| crystal | symmetry | functional | scattering efficiency of the strongest Raman line [×10⁻⁹ per cm per sr] | total Raman efficiency S<sub>tot</sub> [×10⁻⁹ per cm per sr] |
|---|---|---|---|---|
| NpAs | Fm-3m | r2SCAN | 0 | 0 |
| B1 ScSb | - | r2SCAN+rVV10 | 0 | 0 |
| cobalt copper nitride (Co<sub>3</sub>CuN) | Pm-3m | r2SCAN | 0 | 0 |
| antiperovskite Sm<sub>3</sub>InN | - | r2SCAN | 0 | 0 |
| CsCl-type CoSi | Pm-3m | r2SCAN | 0 | 0 |
| intermetallic YbAg | Pm-3m | r2SCAN | 0 | 0 |
| titanium nitride (TiN) | - | r2SCAN | 0 | 0 |
| B2 ScCd | - | r2SCAN | 0 | 0 |